Calculated properties

Calculations on an O atom (in C4MoO4; bonded to C; O-C 1.17 Å) of reacted Mo(CO)6 (split into C4MoO4 (on Rh) and 2 × CO (on Rh)) on clean (111) surface of rhodium (coverage 1.01 per nm²) with r2SCAN+rVV10 (remark: other products may be lower) yield a z coordinate relative to the highest non-hydrogen atom of the slab without adsorbate of 2.7 Å.
Calculations on an F atom (in C4F6; bonded to C; F-C 1.31 Å; one of 3 alike) of reacted hexafluorobutadiene (turned into C5H3F6 (with CH3 from the slab, on Si)) on α-cristobalite SiO2(101) with 4.9 Si-CH3 per nm² (coverage 0.61 per nm²) with r2SCAN+rVV10 (remark: other products may be lower) yield a z coordinate relative to the highest non-hydrogen atom of the slab without adsorbate of 1.3 Å.